Calculated properties

Q: What does PBE+U give for Ba2La2Mn4O11 (Cmmm)?
A: The enthalpy of formation is -2.81 eV per atom.